First-principles data

rhombohedral S [R-3], -2.25% biaxial strain in the (11-20) plane by r2SCAN+D3(BJ) -> median optical excitation energy 5.870 eV, strain energy per atom 2.619 meV atom⁻¹, avg. in-plane stress (+ = tension) -0.754 GPa
BiCs<sub>4</sub>SbO<sub>5</sub> [Cm, No. 8] by mBJ -> median optical excitation energy 8.626 eV
B4BiAsSb2 [Amm2], -1.6% biaxial strain in the (001) plane by LDA -> median optical excitation energy 4.618 eV
Rb<sub>3</sub>SF [Pm-3m, No. 221] by MS2 -> median optical excitation energy 6.316 eV
BaCu3InS4 [Ama2] by vdW-DF2 -> median optical excitation energy 4.599 eV
PtN<sub>2</sub>O<sub>2</sub> [R-3m, No. 166], uniaxial [1-100] strain of +2.4% by rev-vdW-DF2 -> median optical excitation energy 4.436 eV, strain energy per atom 4.145 meV atom⁻¹, σ<sub>uniaxial</sub> (tensile > 0) 4.224 GPa
TiGeO<sub>4</sub> [I-4, No. 82] by G0W0+BSE -> median optical excitation energy 8.308 eV
MoW<sub>2</sub>S<sub>2</sub>Se<sub>2</sub>Te<sub>2</sub> [P3m1, No. 156], (0001)-plane biaxial strain: -1.5% by rev-vdW-DF2 -> median optical excitation energy 3.410 eV, strain energy per atom 6.974 meV atom⁻¹, avg. in-plane stress (+ = tension) -3.405 GPa